MACE-MPA-0 (machine-learned potential) gives the (110) Mg3ZnO4 surface (P4/mmm, no. 123) (4.2 Å thick layer) a surface energy σ of 0.70 J m-2.